Computed values

Calculations on an Al dopant on a Ge site (site 8 of 9) in Ge₉C [R3m] (on 1 of 36 sublattice sites) with PET-MAD-S 1.6 (machine-learned potential) yield a ΔE_sub of -0.10 eV.
With PBEsol, we obtain for Ca substituting for Pd in PdTe2 [P-3m1] (1 in 9) a ΔE_sub of 0.36 eV.
Calculations on a Mg dopant on an Al site in Cu₂InAlO₄ [Imm2] (on 1 of 4 sublattice sites) with PBEsol yield a ΔE_sub of 1.54 eV.
Calculations on a Sc dopant on a Hf site in HfZrSSe₃ [P3̄m1] (on 1 of 8 sublattice sites) with PET-OMat-S+D3(BJ) (machine-learned potential) yield a ΔE_sub of 0.07 eV.
Calculations on a Ge dopant on an Ag site in tetragonal silver gallium sulfide (on 1 of 8 sublattice sites) with LDA (remark: doubtful: it includes the strain energy of another functional's geometry) yield a ΔE_sub of 1.94 eV.
Calculations on a Ti dopant on a Nb site (site 3 of 3) in CaNb₃O₈ [P1] (on 1 of 9 sublattice sites) with HSE06 yield a ΔE_sub of -2.82 eV.
With PET-OMAD-S+D3(BJ) (machine-learned potential), we obtain for an I dopant on a Br site in vacancy-ordered double perovskite cesium tellurium bromide [Fm3̄m] (on 1 of 24 sublattice sites) a ΔE_sub of 0.35 eV.
With HSE06, we obtain for a Lu dopant on a Ba site (10-fold site) in barium iridate [C2/c] (on 1 of 6 sublattice sites) (remark: doubtful: it includes the strain energy of another functional's geometry) a ΔE_sub of -1.61 eV.
With r2SCAN, we obtain for a Cu dopant on a Hf site in cotunnite hafnium oxide [Pnma] (on 1 of 16 sublattice sites) (remark: doubtful) a ΔE_sub of 11.83 eV.
Calculations on Mo substituting for Sn in stannite Cu2CdSnS4 [I-42m] (1 in 5) with HSE06 (remark: doubtful: it includes the strain energy of another functional's geometry) yield a ΔE_sub of 0.49 eV.
Calculations on a Cl dopant on an I site (site 2 of 2) in InSnI₃ [Cmcm] (on 1 of 18 sublattice sites) with HSE06 yield a ΔE_sub of -0.51 eV.
With r2SCAN+rVV10, we obtain for a Mn dopant on a Cu site in Cu₂CdGeS₃Te [Cm] (on 1 of 8 sublattice sites) (remark: doubtful: it includes the strain energy of another functional's geometry) a ΔE_sub of -0.12 eV.
With MACE-MPA-0 (machine-learned potential), we obtain for a Ta dopant on a Hf site in hafnium tritelluride [P2₁/m] (on 1 of 8 sublattice sites) (remark: doubtful: it includes the strain energy of another functional's geometry) a ΔE_sub of 1.53 eV.
Calculations on a Cd dopant on a Ti site in Ti₂Ag [I4/mmm] (on 1 of 18 sublattice sites) with optPBE-vdW yield a ΔE_sub of 0.50 eV.
With PET-OMat-S (machine-learned potential), we obtain for a Pb dopant on a Ta site (next to 4 N and 2 O) in γ-TaNO (on 1 of 16 sublattice sites) a ΔE_sub of 7.43 eV.
Calculations on an Ag dopant on a Nb site in NbAu₂ [P6/mmm] (on 1 of 9 sublattice sites) with PET-OMat-S (machine-learned potential) yield a ΔE_sub of 1.24 eV.
With r2SCAN+SOC, we obtain for an Al dopant on a Mg site in MgYRh [Pnma] (on 1 of 8 sublattice sites) (remark: doubtful: it includes the strain energy of another functional's geometry) a ΔE_sub of -0.84 eV.
Calculations on Si substituting for Ga (site 2 of 4) in Ga4Al2P3Sb3 [P3m1] (1 in 12) with vdW-DF3-opt2 (remark: doubtful: it includes the strain energy of another functional's geometry) yield a ΔE_sub of 0.88 eV.
Calculations on a Zn dopant on a Si site in AlB2-type yttrium disilicide (on 1 of 16 sublattice sites) with SCAN (remark: doubtful: it includes the strain energy of another functional's geometry) yield a ΔE_sub of -1.00 eV.
Calculations on a W dopant on a Mo site (site 1 of 2) in Hg₂Mo₂O₇ [P1̄] (on 1 of 8 sublattice sites) with PET-MAD-S 1.6 (machine-learned potential) yield a ΔE_sub of -0.83 eV.
Calculations on a N dopant on an O site (next to 2 Ni) in Y₂Ni₂O₇ [Fd3̄m] (on 1 of 28 sublattice sites) with r2SCAN+rVV10 yield a ΔE_sub of 3.85 eV.
Calculations on a Cl dopant on an O site (site 1 of 4) in BaNb₇O₉ [P4/mmm] (on 1 of 18 sublattice sites) with r2SCAN yield a ΔE_sub of 3.30 eV.
Calculations on a H dopant on a Li site in ferroelectric lithium niobate [R3c] (on 1 of 14 sublattice sites) with HSE06 (remark: doubtful: it includes the strain energy of another functional's geometry) yield a ΔE_sub of 2.33 eV.
With HSE06, we obtain for a Pt dopant on an Ir site (site 1 of 2) in Zr₂MnIr₂CuAl₂ [P4̄m2] (on 1 of 8 sublattice sites) a ΔE_sub of -0.23 eV.